Computed values

[r2SCAN with spin–orbit coupling] rhombohedral CoO2Pt [R-3m, no. 166] (remark: not checked against measurements): electron-phonon coupling constant λ = 0.0610, transport electron-phonon coupling constant λtr along a = 0.0640, λtr,c = 0.0617, logarithmic average phonon frequency ω_log = 16.8 meV
[GGA-PBEsol] orthorhombic Pt2W [Immm, no. 71] (remark: not checked against measurements): electron-phonon coupling constant λ = 0.423, transport electron-phonon coupling constant λtr along a = 0.533, electron–phonon transport coupling parameter λtr for current along b = 0.415, λtr,c = 0.451, logarithmic average phonon frequency ω_log = 15.4 meV